Calculated properties

Fe7Sn8 [#10]; r²SCAN; electrons per atom (filled shells, Fe 3d): 6.8; band centre from the Fermi level (filled shells, Fe 3d): -2.75 eV; electrons per atom (filled shells, Sn 5s): 1.5; band centre from the Fermi level (filled shells, Sn 5s): -7.70 eV; electrons per atom (filled shells, Sn 5p): 2.8; band centre from the Fermi level (filled shells, Sn 5p): -3.57 eV
Cs2Pd3(P2O7)2 [#36]; r²SCAN; electrons per atom (filled shells, Cs 5p): 6.0; band centre from the valence band top (filled shells, Cs 5p): -6.95 eV; electrons per atom (filled shells, Pd 4d): 8.6; band centre from the valence band top (filled shells, Pd 4d): -1.38 eV; electrons per atom (filled shells, P 3p): 1.1; band centre from the valence band top (filled shells, P 3p): -6.44 eV
Sr3In2Ga9 [#71]; r²SCAN; electrons per atom (filled shells, Ga 4p): 2.2; band centre from the Fermi level (filled shells, Ga 4p): -3.11 eV
Yb4Al6PoO12 [#217]; r²SCAN; electrons per atom (filled shells, Po 6p): 4.6; band centre from the valence band top (filled shells, Po 6p): -3.56 eV; electrons per atom (filled shells, O 2p): 5.2; band centre from the valence band top (filled shells, O 2p): -6.74 eV
Ca2Ag4InSn3 [#115]; r²SCAN; electrons per atom (filled shells, Ag 4d): 9.8; band centre from the Fermi level (filled shells, Ag 4d): -5.14 eV; electrons per atom (filled shells, In 5s): 1.3; band centre from the Fermi level (filled shells, In 5s): -5.53 eV; electrons per atom (filled shells, In 5p): 2.4; band centre from the Fermi level (filled shells, In 5p): -3.02 eV
C12H17NO7 [#5]; r2SCAN+rVV10; electrons per atom (filled shells, N 2p): 3.9; band centre from the valence band top (filled shells, N 2p): -5.09 eV
C3H12BiCl3N6S3 [Cc]; r2SCAN+rVV10; electrons per atom (filled shells, Cl 3p): 5.6; band centre from the valence band top (filled shells, Cl 3p): -1.85 eV
Cu2FeV3(PO4)6 [#1]; r2SCAN+U; electrons per atom (filled shells, P 3p): 1.0; band centre from the Fermi level (filled shells, P 3p): -7.02 eV; electrons per atom (filled shells, O 2p): 5.0; band centre from the Fermi level (filled shells, O 2p): -4.83 eV
La2FeSn4 [#38]; r²SCAN; electrons per atom (filled shells, Sn 5s): 1.4; band centre from the Fermi level (filled shells, Sn 5s): -7.37 eV; electrons per atom (filled shells, Sn 5p): 2.7; band centre from the Fermi level (filled shells, Sn 5p): -2.39 eV
Ba4GaBr3 [P2/c]; r2SCAN+rVV10; electrons per atom (filled shells, Br 4p): 5.8; band centre from the Fermi level (filled shells, Br 4p): -5.92 eV
Na3NiSiO4(CO3) [#11]; r2SCAN+U; electrons per atom (filled shells, Ni 3d): 8.0; band centre from the valence band top (filled shells, Ni 3d): -3.24 eV; electrons per atom (filled shells, Si 3p): 0.9; band centre from the valence band top (filled shells, Si 3p): -3.79 eV; electrons per atom (filled shells, C 2p): 1.4; band centre from the valence band top (filled shells, C 2p): -6.50 eV
Mg4PtAu3 [P4/mmm]; r²SCAN; electrons per atom (filled shells, Pt 5d): 9.4; band centre from the Fermi level (filled shells, Pt 5d): -3.24 eV; electrons per atom (filled shells, Au 5d): 9.8; band centre from the Fermi level (filled shells, Au 5d): -5.09 eV
Mo5Pt3 [#65]; r²SCAN; electrons per atom (filled shells, Mo 4d): 5.2; band centre from the Fermi level (filled shells, Mo 4d): -2.73 eV; electrons per atom (filled shells, Pt 5d): 8.8; band centre from the Fermi level (filled shells, Pt 5d): -4.34 eV
Rb2Hg3ZnF12 [#166]; r²SCAN; electrons per atom (filled shells, Rb 4p): 6.0; band centre from the Fermi level (filled shells, Rb 4p): -8.55 eV; electrons per atom (filled shells, Hg 5d): 9.7; band centre from the Fermi level (filled shells, Hg 5d): -4.59 eV; electrons per atom (filled shells, Zn 3d): 9.8; band centre from the Fermi level (filled shells, Zn 3d): -3.93 eV
Au5Sn [#65]; r²SCAN; electrons per atom (filled shells, Au 5d): 9.7; band centre from the Fermi level (filled shells, Au 5d): -4.54 eV; electrons per atom (filled shells, Sn 5s): 1.7; band centre from the Fermi level (filled shells, Sn 5s): -7.40 eV; electrons per atom (filled shells, Sn 5p): 2.8; band centre from the Fermi level (filled shells, Sn 5p): -4.34 eV
Ca2PdPt3Ga4 [#115]; r²SCAN; electrons per atom (filled shells, Pd 4d): 9.3; band centre from the Fermi level (filled shells, Pd 4d): -3.55 eV; electrons per atom (filled shells, Pt 5d): 9.1; band centre from the Fermi level (filled shells, Pt 5d): -3.72 eV; electrons per atom (filled shells, Ga 4s): 1.3; band centre from the Fermi level (filled shells, Ga 4s): -6.83 eV